Q: What does HSE06 give for wurtzite AlP (P63mc)?
A: The computed direct gap E_g,dir is 3.301 eV.
Experimentally, AlP (cubic, F-43m) has a smallest direct gap of 3.6 eV (4.2 K, at Γ point).

Task: estimate the GW (G0W0@PBE) result for zirconium oxysulfide (ZrOS) (P-4m2) (at 5 GPa).
Answer: computed direct gap E_g,dir 2.118 eV

Task: estimate the HSE06@PBE result for InGa7Se8 (P3m1) (+3.6% shear strain between [1-100] and [0001]).
Answer: computed direct gap E_g,dir 1.509 eV

Task: estimate the GW (G0W0@PBEsol) result for lithium indium oxide (LiInO2) (P4/nmm) (-1.5% biaxial strain in the (001) plane).
Answer: computed direct gap E_g,dir 2.593 eV

Q: What does GW (G0W0@PBE) give for Y2InGaO6 (P-6m2)?
A: The computed direct gap E_g,dir is 4.170 eV.

Q: What does HSE06@PBE give for Cs2TaNbO6 (Pmm2)?
A: The computed direct gap E_g,dir is 4.365 eV.

Task: estimate the HSE06@PBE result for cubic perovskite RbZnF3 (Pm-3m) (+2% biaxial strain in the (110) plane, other dimensions held).
Answer: computed direct gap E_g,dir 7.172 eV

Task: estimate the HSE06@PBE result for NaLiTa2O6 (R3) (-2% biaxial strain in the (10-10) plane).
Answer: computed direct gap E_g,dir 5.223 eV